Computed values

Q: What does ωB97M-V/SMD//B3LYP-D4 give for the aqueous cleavage of the Si-N bond of Si(NHSiH3)3-NH2 (a cluster model of silicon nitride) by water (helped by acetic acid) (3 further explicit waters, etchant at 1 mol/L, associative path) (remark: this method missed its lab check; in ωB97M-V/SMD it lies below a neighboring minimum, so is no barrier from that side)?
A: The TS2 free energy referenced to the free reactants (H-transfer step, T = 25 °C) is 12.5 kJ/mol and the TS3 free energy vs. free reactants (Si-N bond rupture, 25 °C) is 10.8 kJ/mol.

Q: What does r²SCAN give for Ta vacancy in amorphous Ru₃₇Ta₃₇N₂₆ (mean over sites) (remark: not checked against measurements; a learned potential made the glass; only 2 sites gave a value; sites were chosen for an easy hop of the host's atom)?
A: The vacancy migration energy by exchange with an adjacent Ta atom is 1.51 eV.